compound	space group	system	method	remark	result
zinc-blende GaAs	F-43m	Na on Ga's site, charge -2	r2SCAN	-	average Bader charge of 4 As atoms 2.6 Å from the defect center -0.79 e; average Bader charge of 11 Ga atoms 4.0 Å from the defect center 0.66 e
reaction SiCH3* → CH3* + Si* on Si-terminated tetragonal MoSi2(112)	-	-	harmonic transition-state theory on optB88-vdW//rev-vdW-DF2	the same calculation in rev-vdW-DF2 missed its lab check on barriers; the surface itself rearranges	log10 of the rate constant of the forward reaction in s⁻¹ at 200 °C 2.1; log10 of the rate constant of the forward reaction in s⁻¹ at 300 °C 4.0; log10 of the rate constant of the forward reaction in s⁻¹ at 400 °C 5.3